{"compound": "gray selenium", "system": "P at a substitutional site (P_{Se}), substitution level 1/27", "method": "PBE+D3(BJ)", "remark": "doubtful: it includes the strain energy of another functional's geometry", "substitutional energy [eV]": 0.29}
{"compound": "CuPt-ordered Ga₀.₅Al₀.₅As", "system": "Sn-for-As substitution (Sn_{As}) (next to 1 Al and 3 Ga), substitution level 1/14", "method": "PET-MAD-S 1.6 (machine-learned potential)", "substitutional energy [eV]": 1.98}
{"compound": "Ag (silver)", "system": "Au at a substitutional site (Au_{Ag}), substitution level 1/27", "method": "DFT-PBEsol", "substitutional energy [eV]": -0.17}
{"compound": "CdTe", "space_group": "P3m1", "system": "As substituting for Te, 1 in 18", "method": "DFT-PBEsol", "substitutional energy [eV]": 1.40}
{"compound": "SrZn2Sb2", "space_group": "P-3m1", "system": "Au substituting for Zn, 1 in 12", "method": "DFT-PBE", "substitutional energy [eV]": 0.14}
{"compound": "ordered In₀.₅Ga₀.₅Se", "system": "Cd-for-In substitution (Cd_{In}) in a sheet, substitution level 1/9", "method": "DFT-PBEsol", "substitutional energy [eV]": 1.13}
{"compound": "Tl₃VSe₄", "space_group": "I-43m, cubic", "system": "I-for-Se substitution (I_{Se}), substitution level 1/16", "method": "MACE-MPA-0 (machine-learned potential)", "substitutional energy [eV]": -0.06}
{"compound": "Ti₅Nb", "space_group": "P6/mmm, hexagonal", "system": "Sc-for-Ti substitution (Sc_{Ti}) (14-fold site), substitution level 1/30", "method": "PET-OMat-S (machine-learned potential)", "substitutional energy [eV]": 0.29}
{"compound": "TiAl₃ (titanium trialuminide)", "space_group": "C2/m, monoclinic", "system": "Mn-for-Ti substitution (Mn_{Ti}), substitution level 1/6", "method": "PW91", "remark": "doubtful: it includes the strain energy of another functional's geometry", "substitutional energy [eV]": 0.41}
{"compound": "cubic strontium titanate", "system": "Y-for-Sr substitution (Y_{Sr}), substitution level 1/8", "method": "DFT-PBE", "remark": "doubtful", "substitutional energy [eV]": -0.20}
{"compound": "ordered Ta₀.₅Nb₀.₅C", "space_group": "P-6m2, hexagonal", "system": "vanadium-for-Nb substitution, substitution level 1/8", "method": "DFT-r2SCAN", "substitutional energy [eV]": 0.34}
{"compound": "AlBAs₂", "space_group": "R3m, rhombohedral", "system": "Ge-for-B substitution (Ge_{B}), substitution level 1/7", "method": "rSCAN", "remark": "doubtful: it includes the strain energy of another functional's geometry", "substitutional energy [eV]": -0.16}
{"compound": "TaMoSe₃Te", "space_group": "P3m1, trigonal", "system": "Bi-for-Te substitution (Bi_{Te}), substitution level 1/4", "method": "PET-OMat-S (machine-learned potential)", "remark": "doubtful: it includes the strain energy of another functional's geometry", "substitutional energy [eV]": 1.16}
{"compound": "ordered InP₀.₅Sb₀.₅", "space_group": "R3m, rhombohedral", "system": "S-for-P substitution (S_{P}), substitution level 1/7", "method": "DFT-PBE", "substitutional energy [eV]": -0.24}
{"compound": "orthorhombic osmium diboride", "system": "Mo-for-Os substitution (Mo_{Os}), substitution level 1/8", "method": "DFT-r2SCAN", "remark": "doubtful: it includes the strain energy of another functional's geometry", "substitutional energy [eV]": -0.83}
{"compound": "Bi₄Sb₂Te₉", "space_group": "P-1, triclinic", "system": "Sc-for-Sb substitution (Sc_{Sb}), substitution level 1/4", "method": "rVV10", "substitutional energy [eV]": -2.54}
{"compound": "HfZrGe₂S₂", "space_group": "P4mm, tetragonal", "system": "Br-for-S substitution (Br_{S}) (next to 4 Hf and 1 Zr), substitution level 1/8", "method": "DFT-r2SCAN", "substitutional energy [eV]": 1.78}
{"compound": "LiCdC₁₂", "space_group": "P6/mmm, hexagonal", "system": "Pb-for-Cd substitution (Pb_{Cd}), substitution level 1/4", "method": "DFT-PBEsol", "substitutional energy [eV]": 1.51}
{"compound": "MoAlB MAB phase", "system": "N-for-B substitution (N_{B}), substitution level 1/10", "method": "DFT-r2SCAN", "substitutional energy [eV]": 3.17}
{"compound": "ordered Ge₀.₁₂₅Si₀.₈₇₅", "space_group": "Amm2, orthorhombic", "system": "Bi-for-Ge substitution (Bi_{Ge}), substitution level 1/4", "method": "DFT-PBEsol", "remark": "doubtful", "substitutional energy [eV]": 1.38}
{"compound": "ordered Ge₀.₂₅Si₀.₇₅", "space_group": "Pmc2₁, orthorhombic", "system": "Sb-for-Ge substitution (Sb_{Ge}), substitution level 1/8", "method": "PET-OMat-S (machine-learned potential)", "substitutional energy [eV]": 0.79}
{"compound": "ZnSe (zinc selenide)", "space_group": "I-4m2, tetragonal", "system": "I-for-Se substitution (I_{Se}), -1% (001) epitaxial strain, dopant fraction 1/16", "method": "PBE+D3", "remark": "doubtful: it includes the strain energy of another functional's geometry", "substitutional energy [eV]": 1.80}
{"compound": "ordered Sn₀.₁₂₅Si₀.₃₇₅Ge₀.₅", "space_group": "P3m1, trigonal", "system": "P-for-Ge substitution (P_{Ge}) (site 3 of 4), substitution level 1/16", "method": "DFT-PBEsol", "substitutional energy [eV]": 0.40}
{"compound": "Au₅Sb", "space_group": "R32, rhombohedral", "system": "Cd-for-Sb substitution (Cd_{Sb}), substitution level 1/4", "method": "DFT-PBEsol", "substitutional energy [eV]": -0.82}
{"compound": "ordered W₀.₅Mo₀.₅Te₂", "space_group": "P-6m2, hexagonal", "system": "As-for-Te substitution (As_{Te}) (next to 3 W), substitution level 1/16", "method": "PET-MAD-S 1.6 (machine-learned potential)", "remark": "doubtful: it includes the strain energy of another functional's geometry", "substitutional energy [eV]": 0.17}
{"compound": "Si (silicon)", "system": "In at a substitutional site (In_{Si}), substitution level 1/54", "method": "DFT-PBEsol", "substitutional energy [eV]": 1.44}
{"compound": "CuPt-type GaAs₀.₅Sb₀.₅", "system": "Ge-for-As substitution (Ge_{As}), substitution level 1/7", "method": "PET-MAD-S 1.6 (machine-learned potential)", "substitutional energy [eV]": 0.81}
{"compound": "ordered Mg₀.₅Zn₀.₅O", "space_group": "Pmma, orthorhombic", "system": "In-for-Zn substitution (In_{Zn}), substitution level 1/8", "method": "PBE+D3(BJ)", "substitutional energy [eV]": 1.35}
{"compound": "CdCl₂ (cadmium chloride)", "space_group": "C2/m, monoclinic", "system": "Al-for-Cd substitution (Al_{Cd}), substitution level 1/12", "method": "SevenNet-0+D3(BJ) (machine-learned potential)", "substitutional energy [eV]": -1.54}
{"compound": "NbMoN2", "space_group": "P-6m2", "system": "Ta substituting for Nb, 1 in 8", "method": "DFT-r2SCAN", "substitutional energy [eV]": 0.03}
{"compound": "ordered WS₁.₇₅Se₀.₂₅", "space_group": "P3m1, trigonal", "system": "Ta-for-W substitution (Ta_{W}) (site 1 of 4), substitution level 1/16", "method": "PBE+D3(BJ)", "substitutional energy [eV]": -0.72}
{"compound": "GaAl₂Sb₃", "space_group": "P3m1, trigonal", "system": "P-for-Sb substitution (P_{Sb}) (next to 1 Al and 3 Ga), substitution level 1/12", "method": "PBE+D3(BJ)", "substitutional energy [eV]": -0.30}